DFT results

α-Al2O3 (R-3c), interstitial C, charge +1, spin 1/2, about C1 symmetry, nucleus: O with 1 C at 1.45 Å and 3 Al at 1.94 to 2.08 Å, 1.45 Å from the atom with the most spin | DD-PBE0 on HSE06 geometries (remark: this charge is never the stable one) | ¹⁷O hyperfine coupling (A$_{xx}$ + A$_{yy}$ + A$_{zz}$)/3 -9.46 MHz | oxygen-17 anisotropic hyperfine constant b, defined by A∥ = a + 2b -9.01 MHz | quadrupolar coupling constant χ of oxygen-17 -6.81 MHz | net unpaired spin inside the atomic Voronoi polyhedron 0.046 electrons
surface-fluorinated β-Ga$_{2}$O$_{3}$(010), 11.6 F nm⁻², ligand transfer F* + AlCl3 → Cl* + AlFCl2, which hands Cl to a top Ga atom (originally bonded to 3 F and 2 O), 1.37 nm² supercell | r²SCAN+rVV10 (remark: the surface is metastable, as it has a lower form) | ZPE correction to the activation energy from the adsorbed state 0.00 eV | zero-point contribution to the energy of the transition state above the separated reactants 0.05 eV | zero-point correction to the adsorption energy before reaction 0.04 eV | ΔE$_{ZPE}$ for the reaction, from isolated reactants to isolated products 0.01 eV
wurtzite AlN with Sr on 4.17% of the cation sites and Sn on 4.17% of the cation sites, stress-free, one quasi-random Al44Sr2Sn2N48 cell, uniform polarization reversal through the layered hexagonal structure | DFT (LDA) (remark: the same calculation in r2SCAN+rVV10 missed its lab check; real films switch at far lower fields) | forward-switching intrinsic E$_{c}$, from the steepest gradient of the energy–polarization path 28.7 MV/cm | E$_{c}$ (intrinsic, max. path slope, backward) 29.1 MV/cm
4H-carborundum, silicon-site aluminum adjacent to interstitial fluorine, 4H structure, net charge 0, Cs-symmetric geometry | RPBE at r²SCAN's lattice | length of the defect's F-C bond 1.468 Å | length of the defect's Al-F bond 1.750 Å
otherwise clean Ge(001)-2×1, reaction C(CH3)3* → H* + CH2C(CH3)2(g) (β-hydride elimination; the group's β H atom goes to a surface Ge atom that is two bonds from its site) at the two atoms of one dimer (Ge-C(CH3)3 and Ge-H), 2.56 nm² cell | r²SCAN+rVV10 | H-Ge internuclear distance across the new bond in the optimized product structure 1.55 Å
fcc Rh(111) / 4 atomic planes of W2N (fcc metal with ordered N in half of its octahedral holes)(001) / fcc Rh(111) junction, bottom/middle/top, surface cell ratio 15:5:15, ε$_{max}$ = 2%, in-plane rotation of close-packed rows between adjacent crystals 4° (lower interface), 4° (upper interface), leads co-oriented | LAK + Landauer transport (remark: the same calculation in r2SCAN missed its lab check on sharp joins of pure metals; an idealized interface; a layer is distorted or partly rebuilt; a lower structure may exist) | area-normalized resistance 2.82 fΩ m² | mean electron reflection probability 86.4 % | G/A (Landauer) 0.3061 ×10¹⁵ S/m²
InAs (F-43m) with C on 3.12% of the As sites (5.6×10²⁰ cm⁻³), periodic array of neutral dopants, at the undoped r2SCAN+rVV10 lattice, no spin-orbit coupling | LAK on r²SCAN geometries (remark: not checked against measurements) | dopant-induced VB edge shift (host-core reference) 0.036 eV | spectral weight retained by the valence band edge 98 % | proportion of the VBM wavefunction residing on C 2.1 % | change in CBM energy due to doping, with the host atom cores as reference -0.071 eV | conduction-band-edge spectral weight after doping 96 % | C contribution to the conduction band minimum 2.2 %
3R-type bilayer BN with stacking sequence Ab-Bc, 1 GPa pressure applied perpendicular to the layers, first letter is the lowest site, anion sites in capitals | HSE06-D3(BJ) on r²SCAN+rVV10 geometries (remark: not checked against measurements) | electrostatic potential difference (vacuum above minus vacuum below) 136.0 mV
beryllium-doped Hf$_{0.5}$Zr$_{0.5}$O$_{2}$ in the polar Pca2_1 phase, Be on 3.12% of cation sites with compensating V_O on 1.56% of O sites, fully relaxed, single Zr$_{16}$Hf$_{15}$BeO$_{63}$ SQS | r²SCAN+rVV10 | unit-cell volume per cation site 33.56 Å3 | mean polar shift of the anions from ideal fluorite positions 0.235 Å
the gas-phase dissociative electron attachment e⁻ + MoCpH(CO)3 → MoH(CO)3 + Cp⁻ | B2GP-PLYP-D3(BJ)//ωB97X-D3(BJ) (remark: not checked against measurements) | 0 K thermochemical limit for the reaction 3.52 eV
the gas-phase silylation TiCl4 + SiHCl3 → Ti(SiCl3)Cl3 + HCl | ωB97X-D3(BJ) | r(Ti–Cl) of the reacting bond in the first reactant 2.16 Å | first-reactant Mayer bond order for the Ti–Cl bond that undergoes reaction 1.20 | Hirshfeld atomic charge on titanium in reactant 1 0.42 e | length of the reacting H–Si bond in the second reactant 1.47 Å | Mayer's bond order for the reacting hydrogen-silicon bond in the second-listed reactant 0.94
wurtzite ZnO (P63mc), Cu on Zn's site next to a vacancy of Zn, charge 0, spin 3/2, about C1 symmetry, nucleus: O with 1 Cu at 1.90 Å and 3 Zn at 2.01 to 2.02 Å, 1.9 Å from the atom with the most spin, mean of 2 alike | r²SCAN on HSE06 geometries (remark: another electronic state than HSE06's; sensitive to the k-mesh) | quadrupolar coupling constant χ of oxygen-17 -3.37 MHz | net unpaired spin inside the atomic Voronoi polyhedron 0.198 electrons
SiMe3Cl adsorbed on bare rutile SnO2(110), molecular adsorption, coverage 0.78 nm⁻² | r²SCAN+rVV10 (remark: at best metastable, as a reacted form is lower in r2SCAN+rVV10) | adsorbate net charge from Bader analysis 0.14 e | ΔE$_{vac}$ on adsorption -1.24 eV
dissociative electron attachment to gas-phase CoHCl$_{2}$ yielding CoCl$_{2}$⁻ + H | ωB97M-V//ωB97X-D3(BJ) (remark: not checked against measurements) | 0 K thermochemical limit for the reaction -1.45 eV
reaction Al(dmap)* → Al* + dmap* on Al/Ni-terminated NiAl(110), dmap: 1-dimethylamino-2-propoxide | rev-vdW-DF2 (remark: this method missed its lab check; DFT didn't follow the whole path) | activation energy (E$_{a}$) relative to the adsorbed reactant state 1.75 eV
bulk SnO$_{2}$ (P42/mnm) in which Pb substitutes for 6.25 mol% of the Sn (dopant density 1.7×10²¹ cm⁻³), neutral dopants on a regular lattice, r2SCAN cell of the dopant-free crystal, SOC off | LAK on r²SCAN geometries (remark: not checked against measurements) | dopant-induced VB edge shift (host-core reference) -0.020 eV | spectral weight retained by the valence band edge 99 % | proportion of the VBM wavefunction residing on Pb 0.0 % | change in CBM energy due to doping, with the host atom cores as reference -0.212 eV | conduction-band-edge spectral weight after doping 94 % | Pb contribution to the conduction band minimum 11 %
SiI$_{2}$ on Si-terminated tetragonal MoSi$_{2}$(112) | RPBE//rev-vdW-DF2 (remark: the same calculation in rev-vdW-DF2 missed its lab check on binding energies; a pose with a barely broken bond is lower; some starts fell apart, so it may be short-lived) | harmonic Gibbs free energy of adsorption at 10 Pa and 200 °C -0.09 eV | harmonic Gibbs free energy of adsorption at 10 Pa and 300 °C 0.18 eV | harmonic Gibbs free energy of adsorption at 10 Pa and 400 °C 0.45 eV
gas-phase dissociative ionization e⁻ + SiCl2(thf) → SiCl(thf)⁺ + Cl + 2 e⁻, thf: tetrahydrofuran | B2GP-PLYP-D3(BJ)//ωB97X-D3(BJ) (remark: not checked against measurements) | 0 K thermochemical limit for the reaction 9.94 eV
Ir(100) with one Ir atom 3.8 Å below the surface replaced by Zn | rev-vdW-DF2 (remark: this method missed its lab check on pure metals; the real surface reconstructs, unlike this one) | formation energy of substitutional Zn on the Ir site (referenced to the elemental solids) 0.06 eV
clean W(110) surface, reaction Hf(NO3)4 → HfN4O12* (with its ring open) at a full inhibitor layer of acetic acid (bound by AcOH → C2H3O2* + ½ H2; 7.4 per nm²), surface cell area 1.48 nm², p = 10 Pa | transition-state theory on rev-vdW-DF2//r²SCAN+rVV10 (remark: not checked against measurements; a higher saddle may lie on the way; an unconfirmed saddle; its electronic state is in doubt; other bonds change too; the adsorbed precursor is ionized, so this holds only at about one per cell; the inhibitors move aside, over an unknown barrier; with estimated vibrations) | log k (base 10, k in s⁻¹) for the surface reaction from the adsorbed state at 250 °C 6.8
amorphous In-Ga-Zn-O (In:Ga:Zn = 2:1:1), O atom (bonded to 1 In, 1 Ga and 2 Zn at 1.88 to 2.15 Å), pristine structure from quench run 7 | LAK on r²SCAN geometries (remark: such values missed their lab check; a learned potential made the glass) | ¹⁷O NMR quadrupolar coupling parameter C_Q -2.55 MHz
AlN(0001), with NH2 on three in four of the top Al atoms and NH3 on the rest, reaction Ru(dmbd)(CO)3 → Ru(dmbd)(CO)2* + CO (Ru(dmbd)(CO)3 = tricarbonyl(2,3-dimethylbutadiene)ruthenium), 1.00 nm² cell | r²SCAN+rVV10 (remark: this method missed its lab check on barriers; a lower path may exist; the polar slab has an unscreened field; the saddle may be that of another motion) | activation barrier from the adsorbed state 1.90 eV | ΔE‡ relative to the separated reactants 1.22 eV
bare TiN(100), reaction [CH3O]* + Ru(dmbd)(CO)3 → [CH3O]Ru(dmbd)(CO)2* + CO (Ru(dmbd)(CO)3 = tricarbonyl(2,3-dimethylbutadiene)ruthenium) at a full inhibitor layer of trimethoxy(propyl)silane (bound by Si(nPr)(OMe)3 → SiC5H13O2* + CH3O*; 1.7 per nm²), 1.78 nm² cell | r²SCAN+rVV10 (remark: not checked against measurements; its electronic state is in doubt) | activation barrier from the adsorbed state 2.41 eV
gaseous BMe(OMe), name: methoxo(methyl)boron | binary-encounter-Bethe (BEB) theory on Hartree-Fock orbitals with an ωB97M-V threshold (remark: not checked against measurements) | electron-impact total ionization cross section (TICS) at 50 eV 8.43 Å² | electron-impact total ionization cross section (TICS) at 70 eV 9.05 Å² | electron-impact total ionization cross section (TICS) at 100 eV 8.90 Å² | electron-impact total ionization cross section (TICS) at 200 eV 7.16 Å² | electron-impact total ionization cross section (TICS) at 500 eV 4.25 Å² | electron-impact total ionization cross section (TICS) at 1000 eV 2.59 Å²